Calculated properties

Compound, System, Theory, Remark, Result
α-Al₂O₃, "chlorine incorporated on the oxygen sublattice complexed with germanium incorporated on the aluminum sublattice (Cl(O)–Ge(Al)), charge -2, atom: Ge with 3 O at 2.05 to 2.11 Å, 1 Al at 2.46 Å and 1 Cl at 2.65 Å, part of the defect", PBEsol ΔSCF on r²SCAN geometries, such values missed their lab check, Ge 2p core-level shift with respect to Ge_Al in the +1 charge state -5.53 eV
Sn-O bond breaking by HF(aq) plus H₃O⁺(aq) in SnO₂ modeled as a SnF₃-OSn(OH)₃ cluster, "3 additional explicit water molecules, 1 M preassociated etchant, incoming ligand binds to the metal first", ωB97M-V/SMD//B3LYP-D4, "this method missed its lab check; a structure keeps a stray imaginary mode; includes the metal's uptake of water; the metal may hold too few waters; forms with a further bridge, which can be much lower, were left out", "relative free energy of the product complex (PC) at 25 °C, with the sum of the isolated reactants set to zero -180.7 kJ mol⁻¹"